Calculated properties

compound  symmetry  system  functional  remark  result
SrBi2O4  C2/m  Ru_Sr defect  the study of a defect in HSE06 (in r2SCAN+rVV10's lattice)  -  donor level below the CBM (HSE06) 0.95 eV; EA − E_VBM of the defect (HSE06) 2.83 eV; HSE06 depth of the defect's deepest level from the nearer band edge 1.83 eV
ZrSnO3  R-3  vanadium at the tin position  the study of a defect in HSE06 (with r2SCAN+rVV10's lattice and size correction)  -  donor level below the CBM (HSE06) 1.60 eV; EA − E_VBM of the defect (HSE06) 2.72 eV; HSE06 depth of the defect's deepest level from the nearer band edge 1.38 eV
Y2MoO6  C2/c  Ge on Y's site  the study of a defect in HSE06 (with r2SCAN's lattice and size correction)  -  donor level below the CBM (HSE06) 0.75 eV; HSE06 depth of the defect's deepest level from the nearer band edge 0.75 eV
Al2BiAs  I-42d  S_As defect  a hydrogen-like model (on r2SCAN's band mass)  a hydrogen-like estimate  donor level below the CBM (HSE06) 0.01 eV; HSE06 depth of the defect's deepest level from the nearer band edge 0.01 eV
Bi2Ge3O9  P63/m  Ta on Ge's site  the study of a defect in HSE06 (with r2SCAN's lattice and size correction)  -  donor level below the CBM (HSE06) 1.00 eV; EA − E_VBM of the defect (HSE06) 3.63 eV; HSE06 depth of the defect's deepest level from the nearer band edge 1.00 eV
ordered BeSnAs1.5P0.5  C2  Se_P defect  a hydrogen-like model (on r2SCAN's band mass)  a hydrogen-like estimate  donor level below the CBM (HSE06) 0.03 eV; HSE06 depth of the defect's deepest level from the nearer band edge 0.03 eV
β-trisilicon tetranitride  -  P_Si defect  the study of a defect in HSE06 (with r2SCAN's lattice and size correction)  -  donor level below the CBM (HSE06) 1.71 eV; EA − E_VBM of the defect (HSE06) 4.06 eV; HSE06 depth of the defect's deepest level from the nearer band edge 1.71 eV
ecandrewsite (zinc metatitanate)  -  Cr_Zn defect  the study of a defect in HSE06 (with r2SCAN's lattice and size correction)  -  donor level below the CBM (HSE06) 0.79 eV; EA − E_VBM of the defect (HSE06) 4.15 eV; HSE06 depth of the defect's deepest level from the nearer band edge 1.02 eV
ceria (ceric oxide)  Fm-3m  F_i defect  the study of a defect in HSE06 (with r2SCAN's lattice and size correction)  -  donor level below the CBM (HSE06) 1.89 eV; EA − E_VBM of the defect (HSE06) 1.62 eV; HSE06 depth of the defect's deepest level from the nearer band edge 1.62 eV
ZnAl2GeN4  I-42m  Mn on Zn's site  the study of a defect in HSE06 (with r2SCAN's lattice and size correction)  -  donor level below the CBM (HSE06) 3.41 eV; HSE06 depth of the defect's deepest level from the nearer band edge 0.84 eV
Bi4Sb2S9  C2/c  Ti_Bi defect  the study of a defect in HSE06 (with r2SCAN+rVV10's lattice and size correction)  -  donor level below the CBM (HSE06) 0.90 eV; EA − E_VBM of the defect (HSE06) 1.82 eV; HSE06 depth of the defect's deepest level from the nearer band edge 0.90 eV
Mg2Ga2SeS4  P-3m1  Sn_Ga defect  the study of a defect in HSE06 (on r2SCAN+rVV10's structures)  -  donor level below the CBM (HSE06) 0.72 eV; EA − E_VBM of the defect (HSE06) 0.76 eV; HSE06 depth of the defect's deepest level from the nearer band edge 0.62 eV
BeCdSi2P4  I-4  Ge on Be's site  the study of a defect in HSE06 (with r2SCAN's lattice and size correction)  -  donor level below the CBM (HSE06) 0.62 eV; HSE06 depth of the defect's deepest level from the nearer band edge 0.91 eV
ordered ZnSn0.5Si0.5As2  I-4  In_Zn defect  a hydrogen-like model (on r2SCAN's band mass)  a hydrogen-like estimate  donor level below the CBM (HSE06) 0.01 eV; HSE06 depth of the defect's deepest level from the nearer band edge 0.01 eV
Bi2MoO6  Aea2  Ge_Bi defect  the study of a defect in HSE06 (with r2SCAN's lattice and size correction)  -  donor level below the CBM (HSE06) 0.98 eV; EA − E_VBM of the defect (HSE06) 2.41 eV; HSE06 depth of the defect's deepest level from the nearer band edge 0.98 eV
ZrTi2O6  P1  interstitial Cl  the study of a defect in HSE06 (with r2SCAN's lattice and size correction)  -  donor level below the CBM (HSE06) 2.06 eV; EA − E_VBM of the defect (HSE06) 2.31 eV; HSE06 depth of the defect's deepest level from the nearer band edge 2.06 eV
Lu3TaO7  C222_1  Br_O defect  the study of a defect in HSE06 (in r2SCAN's lattice)  -  donor level below the CBM (HSE06) 1.45 eV; EA − E_VBM of the defect (HSE06) 3.67 eV; HSE06 depth of the defect's deepest level from the nearer band edge 1.45 eV
ferroelectric orthorhombic hafnium(IV) oxide  -  Mo_Hf defect  the study of a defect in HSE06 (with r2SCAN's lattice and size correction)  -  donor level below the CBM (HSE06) 3.63 eV; EA − E_VBM of the defect (HSE06) 3.81 eV; HSE06 depth of the defect's deepest level from the nearer band edge 2.46 eV
smirnite (Bi2O2(TeO3))  -  Zr_Bi defect  the study of a defect in HSE06 (with r2SCAN+rVV10's lattice and size correction)  -  donor level below the CBM (HSE06) 0.76 eV; EA − E_VBM of the defect (HSE06) 2.54 eV; HSE06 depth of the defect's deepest level from the nearer band edge 0.76 eV
CdIn4As4S  R3m  Se_As defect  a hydrogen-like model (on r2SCAN+rVV10's band mass)  a hydrogen-like estimate  donor level below the CBM (HSE06) 0.00 eV; HSE06 depth of the defect's deepest level from the nearer band edge 0.00 eV
2H-carborundum  -  Fe_Si defect  the study of a defect in HSE06 (on r2SCAN's structures)  -  donor level below the CBM (HSE06) 2.54 eV; EA − E_VBM of the defect (HSE06) 0.62 eV; HSE06 depth of the defect's deepest level from the nearer band edge 0.62 eV
zinc-blende GeSi  F-43m  S on Ge's site  the study of a defect in HSE06 (with r2SCAN's lattice and size correction)  -  donor level below the CBM (HSE06) 0.27 eV; HSE06 depth of the defect's deepest level from the nearer band edge 0.41 eV
Cd3Te2Se  Cc  Cl on Te's site  a hydrogen-like model (on r2SCAN+rVV10's band mass)  a hydrogen-like estimate  donor level below the CBM (HSE06) 0.01 eV; HSE06 depth of the defect's deepest level from the nearer band edge 0.01 eV
Ba2Ti3O8  C2/m  Ta on Ti's site  the study of a defect in HSE06 (with r2SCAN's lattice and size correction)  -  donor level below the CBM (HSE06) 0.84 eV; HSE06 depth of the defect's deepest level from the nearer band edge 0.84 eV